Task: estimate the PBEsol result for SrCa3Ge2 (Pmc21).
Answer: G_Hill 22.47 GPa, Hill-averaged Young's modulus 55.94 GPa, Hill-averaged Poisson ratio 0.245, aggregate compressional wave velocity VP 4.392 km s⁻¹ and S-wave velocity of the polycrystalline material 2.554 km s⁻¹

Task: estimate the EAM (force field) result for Co₂PtNiCu₄ (No. 156).
Answer: G_Hill 52.07 GPa, Hill-averaged Young's modulus 139.4 GPa, C11 230.5 GPa, C12 133.7 GPa, C13 82.00 GPa and C33 244.7 GPa

Q: What does SevenNet-0 (machine-learned potential) give for Rh₄PdAl₅ (No. 123)?
A: The G_Hill is 44.06 GPa, the Hill-averaged Young's modulus is 122.8 GPa, the C11 is 231.3 GPa, the C12 is 172.4 GPa, the C13 is 172.1 GPa and the C33 is 228.2 GPa.

Task: estimate the MACE-MPA-0 (machine-learned potential) result for ordered Cs₀.₅Rb₀.₅Ag₃S₂ (No. 12).
Answer: G_Hill 5.25 GPa, Hill-averaged Young's modulus 13.98 GPa, highest Γ-point phonon frequency of the simulation cell 354.0 cm⁻¹, Hill-averaged Poisson ratio 0.330, aggregate compressional wave velocity VP 2.183 km s⁻¹ and S-wave velocity of the polycrystalline material 1.099 km s⁻¹

Q: What does MACE-MPA-0 (machine-learned potential) give for Ir₂PtNiAl₄ (No. 99)?
A: The G_Hill is 70.32 GPa, the Hill-averaged Young's modulus is 190.6 GPa, the C11 is 301.1 GPa, the C12 is 168.2 GPa, the C13 is 199.7 GPa and the C33 is 238.2 GPa.

Task: estimate the PBEsol result for CdGeTeO₆ (No. 149).
Answer: G_Hill 55.14 GPa, Hill-averaged Young's modulus 145.0 GPa, C11 284.5 GPa, C12 136.0 GPa and C13 70.99 GPa

Q: What does PBEsol give for K5RbBr6 (Cm)?
A: The G_Hill is 7.28 GPa, the Hill-averaged Young's modulus is 18.76 GPa, the highest Γ-point phonon frequency of the simulation cell is 144.4 cm⁻¹, the E_mix (ref. RbBr and KBr, both R3m) is 0.591 meV per atom, the Hill-averaged Poisson ratio is 0.289 and the aggregate compressional wave velocity VP is 2.899 km s⁻¹.

Task: estimate the HSE06 result for AuPO4 (I-4).
Answer: G_Hill 48.92 GPa, Hill-averaged Young's modulus 116.6 GPa, C11 258.0 GPa, C12 -64.10 GPa, C13 39.79 GPa and C33 66.19 GPa

Q: What does MACE-MPA-0 (machine-learned potential) give for Ta₂RuNiSn₂ (No. 122)?
A: The G_Hill is 56.48 GPa, the Hill-averaged Young's modulus is 153.8 GPa, the C11 is 276.0 GPa, the C12 is 145.3 GPa, the C13 is 136.3 GPa and the C33 is 272.5 GPa.

Task: estimate the MACE-MPA-0 (machine-learned potential) result for Y₂NCl₃ (No. 60).
Answer: G_Hill 24.96 GPa, Hill-averaged Young's modulus 64.22 GPa and Hill-averaged Poisson ratio 0.287

Q: What does PET-MAD-S 1.6 (machine-learned potential) give for ordered In₀.₄Al₀.₆Sb (No. 44)?
A: The G_Hill is 24.08 GPa, the Hill-averaged Young's modulus is 61.78 GPa, the Hill-averaged Poisson ratio is 0.283, the estimated Vickers hardness (empirical correlation) is 3.637 GPa, the aggregate compressional wave velocity VP is 4.053 km s⁻¹ and the S-wave velocity of the polycrystalline material is 2.231 km s⁻¹.

Task: estimate the MACE-MPA-0 (machine-learned potential) result for Y₆C₂PS₃ (No. 12).
Answer: G_Hill 66.97 GPa, Hill-averaged Young's modulus 162.2 GPa, Hill-averaged Poisson ratio 0.211, aggregate compressional wave velocity VP 6.223 km s⁻¹, S-wave velocity of the polycrystalline material 3.766 km s⁻¹ and θD^el 456.1 K